We ran r2SCAN+rVV10 on monoclinic Zr4PTe5 (C2/m) and found that its reflectivity for light of wavelength 450 nm is 33 %, its reflectivity for light of wavelength 550 nm is 43 %, its reflectivity for light of wavelength 633 nm is 50 % and its reflectivity for light of wavelength 650 nm is 50 %.
We ran r²SCAN on tetragonal Ca5Ni2Sb (I4/mcm) and found that its reflectivity for light of wavelength 450 nm is 37 %, its reflectivity for light of wavelength 550 nm is 39 %, its reflectivity for light of wavelength 633 nm is 44 % and its reflectivity for light of wavelength 650 nm is 43 %.
When hexagonal CaRh6SiAs3 (P-6m2) is calculated with r²SCAN, the reflectivity for light of wavelength 450 nm is 54 %, the reflectivity for light of wavelength 550 nm is 51 %, the reflectivity for light of wavelength 633 nm is 53 % and the reflectivity for light of wavelength 650 nm is 53 %.
We ran r²SCAN on tetragonal CaPtZnGe2 (I-4m2) and found that its reflectivity for light of wavelength 450 nm is 49 %, its reflectivity for light of wavelength 550 nm is 41 %, its reflectivity for light of wavelength 633 nm is 42 % and its reflectivity for light of wavelength 650 nm is 41 %.
We ran r²SCAN on orthorhombic Ca3Mg4Zn4 (Immm) and found that its reflectivity for light of wavelength 450 nm is 73 %, its reflectivity for light of wavelength 550 nm is 74 %, its reflectivity for light of wavelength 633 nm is 69 % and its reflectivity for light of wavelength 650 nm is 68 %.
We ran r²SCAN on tetragonal NiPdIn4 (I4/mcm) and found that its reflectivity for light of wavelength 450 nm is 63 %, its reflectivity for light of wavelength 550 nm is 55 %, its reflectivity for light of wavelength 633 nm is 59 % and its reflectivity for light of wavelength 650 nm is 60 %.
When monoclinic ordered W0.5Mo0.5 (C2/m) is calculated with r²SCAN, the reflectivity for light of wavelength 450 nm is 56 %, the reflectivity for light of wavelength 550 nm is 57 %, the reflectivity for light of wavelength 633 nm is 58 % and the reflectivity for light of wavelength 650 nm is 58 %.
We ran r²SCAN on orthorhombic YRhC2 (Amm2) and found that its reflectivity for light of wavelength 450 nm is 36 %, its reflectivity for light of wavelength 550 nm is 38 %, its reflectivity for light of wavelength 633 nm is 41 % and its reflectivity for light of wavelength 650 nm is 41 %.
When Zn2Ga2Al3 (P-1) is calculated with r²SCAN, the reflectivity for light of wavelength 450 nm is 84 %, the reflectivity for light of wavelength 550 nm is 83 %, the reflectivity for light of wavelength 633 nm is 83 % and the reflectivity for light of wavelength 650 nm is 82 %.
We ran r²SCAN on tetragonal BaRh2GeP (I4mm) and found that its reflectivity for light of wavelength 450 nm is 36 %, its reflectivity for light of wavelength 550 nm is 45 %, its reflectivity for light of wavelength 633 nm is 43 % and its reflectivity for light of wavelength 650 nm is 44 %.
When hexagonal Co5Pt (P-62m) is calculated with r²SCAN, the reflectivity for light of wavelength 450 nm is 66 %, the reflectivity for light of wavelength 550 nm is 70 %, the reflectivity for light of wavelength 633 nm is 69 % and the reflectivity for light of wavelength 650 nm is 69 %.
We ran r²SCAN on La7Zn (Fm-3m) and found that its reflectivity for light of wavelength 450 nm is 77 %, its reflectivity for light of wavelength 550 nm is 76 %, its reflectivity for light of wavelength 633 nm is 76 % and its reflectivity for light of wavelength 650 nm is 76 %.
We ran r²SCAN on rhombohedral Mg2Zr2Ir3 (R-3m) and found that its reflectivity for light of wavelength 450 nm is 42 %, its reflectivity for light of wavelength 550 nm is 49 %, its reflectivity for light of wavelength 633 nm is 54 % and its reflectivity for light of wavelength 650 nm is 53 %.
We ran r²SCAN on orthorhombic La5NiSn2 (Pbam) and found that its reflectivity for light of wavelength 450 nm is 47 %, its reflectivity for light of wavelength 550 nm is 50 %, its reflectivity for light of wavelength 633 nm is 51 % and its reflectivity for light of wavelength 650 nm is 52 %.
When trigonal La2Pd3PtSn2 (P3m1) is calculated with r²SCAN, the reflectivity for light of wavelength 450 nm is 38 %, the reflectivity for light of wavelength 550 nm is 33 %, the reflectivity for light of wavelength 633 nm is 38 % and the reflectivity for light of wavelength 650 nm is 41 %.
When orthorhombic Ra3Al2Ge2 (Immm) is calculated with r²SCAN, the reflectivity for light of wavelength 450 nm is 46 %, the reflectivity for light of wavelength 550 nm is 43 %, the reflectivity for light of wavelength 633 nm is 44 % and the reflectivity for light of wavelength 650 nm is 45 %.